Calculated properties

ordered Sn₀.₁₂₅Si₀.₈₇₅C (space group Pm), +2.25% shear strain between [010] and [001] | GFN1-xTB (tight binding) | mh* (harmonic average over directions) 1.141 m0 | strain energy per atom 1.866 meV atom⁻¹ | shear stress 2.309 GPa
sphalerite (zinc(II) sulfide), +1.2% biaxial strain in the (001) plane | HSE06@PBE | theoretical band gap Eg 3.0 eV [measured: unstrained ZnS (zincblende, F-43m): band gap 3.7 eV (300 K)]
MnP-type nickel monogermanide, +2% biaxial strain in the (001) plane, other dimensions held | SevenNet-0 (machine-learned potential) | strain energy per atom 10.72 meV atom⁻¹ | direction-averaged in-plane stress σip (positive for tension) 6.026 GPa
RbZn4As3 (space group P4/mmm), +1.6% uniaxial strain along [110] | rev-vdW-DF2 | strain energy per atom 0.638 meV atom⁻¹ | uniaxial stress σ (positive in tension) 0.595 GPa